Calculated properties

c-In2O3, Pd_{In} defect, on the In site with 6 O neighbours at a mean 2.18 Å, net spin 0 μB at charge +1 and 1 μB at charge 0 / HISS (remark: the carrier changes its orbital on the way; from an extrapolated curve; such barriers missed their lab check, and real ones can be far lower) / classical barrier for electron capture at charge state +1 (configuration-coordinate diagram) 0.02 eV
clean GaAs(110) surface, surface Ga atom (bonded to 3 As, and to O of the adsorbate; 0.4 Å below the adsorbate-free surface's top heavy atom; one of 3 alike) beside reacted N2O (split into N2 (with no bond to the surface) and O (on Ga)), coverage 0.74 per nm² / HSE06 ΔSCF on r2SCAN+rVV10 geometries (remark: its lab check passed, but had no case like this; other products may be lower) / ΔBE(Ga 2p3/2) vs. the substrate peak 0.05 eV
the gas-phase protolysis RhH(CO)4 + HBr → RhBr(CO)4 + H2 / PBE0-D3(BJ) on a saddle from the learned potential OrbMol-v2 (remark: not checked against measurements; DFT didn't confirm this saddle) / saddle-point electronic energy on the singlet PES relative to the reactant asymptote 121.5 kJ/mol
atomic Cl adsorbed on Si-terminated CoSi2(111) precovered with 1.3 iPr-amd per nm², 1.49 nm² cell, iPr-amd: N,N'-diisopropylacetamidinate / rev-vdW-DF2 / Bader charge on the adsorbate (net) -0.74 e / adsorption-induced work function change 0.17 eV / highest-frequency harmonic mode of the adsorbate 253 cm⁻¹
second intermediate in the aqueous cleavage of the Si-C bond of SiF3-CH2NH2 (a cluster model of a low-k film, as made or after a plasma) by HF, 3 further explicit waters, etchant at 1 mol/L, associative path; at this point: adduct / B3LYP-D4/C-PCM / Si(central)–C(leaving) bond length 1.935 angstrom / new Si–O bond length 2.026 angstrom / angle between the newly bound group and the leaving group at the reaction center 87 °
organosilicate glass (SiCOH) with 25% of the bridging O atoms replaced by CH2 (Si32C16O48H32 supercell), reaction Si-O + H2S → Si-SH + H-O of one molecule with one Si-O bond, at one 1.63 Å bond picked as typical, with the attacked Si bonded to 4 O, and the leaving O to 2 Si at an angle of 144° to the bond / PBE0-D3(BJ) on r2SCAN+rVV10 geometries (remark: barely checked against measurements; the glass is a bond-switching model; probably about 0.2 eV too low, to judge by coupled cluster on molecules) / saddle-point energy (isolated molecule + pristine glass taken as zero) 2.19 eV / ETS − E(lowest state of the molecule beside the bond) 2.71 eV
gaseous RuO2I2, name: diiododioxoruthenium / G0W0@ωB97X-D3(BJ)//ωB97X-D3(BJ) (remark: not checked against measurements) / binding energy of occupied level 1 counted down from the HOMO, degenerate levels counted once 9.6 eV / binding energy of occupied level 2 counted down from the HOMO, degenerate levels counted once 9.7 eV / binding energy of occupied level 3 counted down from the HOMO, degenerate levels counted once 10.1 eV / binding energy of occupied level 4 counted down from the HOMO, degenerate levels counted once 10.6 eV / binding energy of occupied level 5 counted down from the HOMO, degenerate levels counted once 12.0 eV / binding energy of occupied level 6 counted down from the HOMO, degenerate levels counted once 12.2 eV
(100)-oriented Ge slab with a 2×1 reconstruction and every dimer atom singly terminated by Cl, one impact of a neutral 25 eV Ar atom, incident along the normal, aimed at a point 0.1 Å from the highest atom, which is Cl, on a line that passes 0.10 Å from Cl 2.0 Å above the top and 0.69 Å from Ge at the top, slab at 0 K, depths below the host's highest atom, negative above it / r2SCAN molecular dynamics (remark: one trajectory, not a mean) / potential energy change at 1.2 fs -0.01 eV / potential energy change at 7.1 fs 0.07 eV / potential energy change at 13 fs 1.03 eV / potential energy change at 19.3 fs 6.80 eV / potential energy change at 25.9 fs 14.15 eV / potential energy change at 40.2 fs 4.37 eV